Simulation summary

- Pt$_5$PdS$_{12}$ (platinum palladium sulfide) (space group C2/m, no. 12), -0.8% uniaxial strain along [100]: r2SCAN+D3(BJ) theoretical direct band gap 0.906 eV
- intermetallic VRu$_3$ (space group Pm$\bar{3}$m, no. 221): PET-OMat-S (machine-learned potential) (remark: without LO-TO splitting) maximum zone-center phonon frequency (no LO-TO splitting) 177 cm⁻¹
- intermetallic Ni$_2$Pd$_2$Au$_3$In$_2$ (space group P$\bar{1}$, no. 2), P-1 order with 43% unlike pairs: SG4 DOS within ~0.4 eV of E$_F$ 0.505 states/eV per atom
- Al2SeS (space group P21/m): PET-OMAD-S+D3(BJ) (machine-learned potential) min. optical phonon freq. at Γ (imag. as negative) 42.42 cm⁻¹
- Pb$_3$CdSe$_4$ (lead cadmium selenide) (space group Amm2, no. 38), at 2 GPa: GW (G₀W₀@HSE06) (remark: doubtful) optical extinction coefficient at a wavelength of 589 nm 0.872
- As$_2$Ba$_5$OSe (space group P4/mmm, no. 123), on the lattice of Ba5Sb2OSe: HSE06 average distance from each atom to its closest neighbor 3.099 Å, average of the 9 shortest interatomic distances from the As site 3.656 Å
- Ge$_3$PbTe$_4$ (space group Pm, no. 6): PBEsol (remark: doubtful: the cells may differ in a second way, such as a distortion that only some of them made, so their differences needn't come from the stated change) optical transition energy (median) 1.672 eV
- NiFe2Se4 (space group C2/m): LDA+SOC net spin moment 0.50 μ_B/atom